Computed values

GeSi2N4(010) surface (space group P21/m), film thickness 5.9 Å / PBE+D3(BJ) (remark: doubtful: it includes the strain energy of another functional's geometry) / surface energy γ 2.7 J/m²
CeAuSb2(100) surface (space group P4/nmm), film thickness 8.8 Å / PET-OMat-S (machine-learned potential) / surface energy γ 0.7 J/m²
C40 VSi2(0001) surface, film thickness 4.2 Å / r2SCAN (remark: doubtful: it includes the strain energy of another functional's geometry) / surface energy γ 2.2 J/m²
HfZrS4 (space group I-4m2), (100) surface, 10.1 Å film / SCAN (remark: doubtful: it includes the strain energy of another functional's geometry) / surface energy γ 0.3 J/m²
SrLa (space group P-6m2), (11-20) surface, 9.6 Å film / PBEsol / surface energy γ 0.6 J/m²
B1 PbSe(001) surface, film thickness 6.2 Å / PBEsol / surface energy γ 0.2 J/m²
NaLiAl2O4 (space group C2/m), (010) surface, 7.1 Å film / PBE+D2 (remark: doubtful: it includes the strain energy of another functional's geometry) / surface energy γ 2.1 J/m²
wurtzite AlP(10-10) surface, film thickness 6.7 Å / PBE+D3(BJ) (remark: doubtful: it includes the strain energy of another functional's geometry) / surface energy γ 1.0 J/m²
Ga2AlNAs2 (space group I-4m2), (100) surface, 3.7 Å film / LDA (remark: doubtful: it includes the strain energy of another functional's geometry) / surface energy γ 0.7 J/m²
Al(001) surface, film thickness 22.1 Å / PBEsol / surface energy γ 1.2 J/m² [experimental value: Al (fcc, Fm-3m): mean surface energy 1.14 J/m²]
ordered Ga0.25Al0.75As(11-20) surface (space group P-3m1), film thickness 3.7 Å / PBE (remark: doubtful: it includes the strain energy of another functional's geometry) / surface energy γ 0.2 J/m²
Cu(001) surface, film thickness 14.3 Å / r2SCAN / surface energy γ 1.8 J/m² [experimental value: Cu (Fm-3m): mean surface energy 1.67 J/m² (near melting point)]